Simulation summary

| formula | symmetry | method | remark | formation energy [eV per atom] |
|---|---|---|---|---|
| Mo2IrSi3 | P4/mmm | r2SCAN-L | - | -0.12 |
| SrMgInZn | R3m | DFT-HSE06 | - | -0.22 |
| MgSnPAs | Cc | DFT (LDA) | - | -0.29 |
| Pb3GeO8 | R-3 | DFT-r2SCAN | - | -1.09 |
| TiAl3-type TaPt3 | - | r2SCAN+rVV10 | - | -0.76 |
| Cu2Ni4Sn3Sb3 | R32 | DFT-r2SCAN | - | -0.17 |
| TiPdAl | P6_3/mmc | DFT-PBEsol | - | -0.70 |
| hR24-WB3 | - | r2SCAN+SOC | - | -0.30 |
| NbNiGe | P6_3mc | DFT-r2SCAN | - | -0.44 |
| Ba3PtAu2P3 | R32 | SCAN+rVV10 | - | -1.15 |
| GaAlO3 | Pmn2_1 | SevenNet-0 (machine-learned potential) | - | -2.38 |
| WRuCu2 | I-4m2 | DFT-r2SCAN | - | 0.18 |
| Sb4O2S2TeSe | Cm | DFT-PBEsol | doubtful: it includes the strain energy of another functional's geometry | -0.53 |
| ZrSSe | C2/m | r2SCAN+rVV10 | - | -1.71 |
| Pt4SO3 | I-42m | RPA@r2SCAN | - | -0.35 |
| ordered W0.5Mo0.5Si0.5Ge1.5 | Amm2 | DFT-r2SCAN | - | -0.07 |